r²SCAN run on CoInSn2 [P-6m2] (remark: doubtful) finished: density of states within about 0.2 eV of the Fermi energy = 0.673 states/eV per atom
r²SCAN run on ScNbH2 [Pmmm], +3.6% (100) biaxial strain finished: density of states within about 0.2 eV of the Fermi energy = 0.387 states/eV per atom
rev-vdW-DF2 run on L12 lanthanum tristannide [Pm-3m] (remark: doubtful) finished: density of states within about 0.2 eV of the Fermi energy = 0.590 states/eV per atom
SCAN run on delta-tungsten mononitride [P-6m2] finished: density of states within about 0.2 eV of the Fermi energy = 0.510 states/eV per atom, mean Fermi velocity ⟨v_F⟩ = 7.131 10⁵ m/s